Calculations on an O vacancy with 2 N in place of 2 O beside it near the interface of amorphous La2O3 on amorphous SiO2 (1.8 Å into the amorphous La2O3 from interface 1) with TASK (remark: one site in one model; a metastable level in HSE06; the glass itself may hold the carrier; involves a charge at which two N have bonded as N2 or its anion; the defect moves or rebonds away from this site; includes a wider rearrangement of the stack; an unsure charge correction; the same calculation in HSE06 missed its lab check) yield a transition level above valence band of amorphous La2O3 (+2/+1) of 4.10 eV.
With r2SCAN meta-GGA, we obtain for a Rh interstitial (Rhᵢ) in Hf (P6₃/mmc) (remark: not checked against measurements) a solution energy (against bulk Rh) of 1.11 eV.
With HSE06 on r2SCAN geometries, we obtain for an O atom (bonded to 3 Ga; 3.37 Å from the defect) at interstitial H (charge -1; as a hydroxyl; nearest metals Ga at 2.5 Å, Ga at 2.5 Å, Ga at 2.8 Å, Ga at 2.9 Å and Ga at 3.1 Å) in a-Ga₂O₃ (remark: such values missed their lab check; a learned potential made the glass; metals trap two of the electrons) a quadrupole coupling C_Q of ¹⁷O of 4.98 MHz.
With ωB97M-V//ωB97X-D3(BJ), we obtain for gaseous MoOCl2(thf) (name: dichlorooxo(tetrahydrofuran)molybdenum) (remark: not checked against measurements; a ground state's spin is unsure) an adiabatic ionization energy of 7.29 eV.
Calculations on P-doped In₂O₃ (Ia-3, 9.5×10²⁰ cm⁻³, 3.12% of In sites substituted) (periodic array of neutral dopants, site beside 6 O, at the undoped r2SCAN lattice, site symmetry 2, no spin-orbit coupling) with TASK on r2SCAN geometries (remark: not checked against measurements) yield a number of free electrons per dopant of 2.
With TASK, we obtain for a Ga vacancy near the interface of Al2O3 on As-terminated In0.5Ga0.5As(001) (2.4 Å into the In0.5Ga0.5As from interface 2, the lower As-terminated (001) face of In0.5Ga0.5As against Al2O3, at a site bonded to 4 As) (remark: one site in one model; shallow levels aren't counted; the defect moves or rebonds away from this site) a stable charge with the Fermi level at the VBM of In0.5Ga0.5As of 1 e and a stable charge with the Fermi level at the CBM of In0.5Ga0.5As of -3 e.
With r2SCAN meta-GGA, we obtain for an extra Ni atom in amorphous SiO2 with one OH group to six Si (charge +1, mean over cells' lowest sites) (remark: this method missed its lab check; the glass is a bond-switching model) a distance from Ni to its nearest atom of 2.01 Å.
Calculations on t-phase ZrO₂ (space group P42/nmc) with 6.25 cation% La and 6.25 cation% Ta (clamped to the polar phase's (001) plane at 0% biaxial strain, in its own lowest orientation, one quasi-random Zr28La2Ta2O64 cell) with DFT-LDA (remark: the same calculation in r2SCAN+rVV10 missed its lab check) yield an energy relative to the polar Pca21 film of 4.9 meV per formula unit.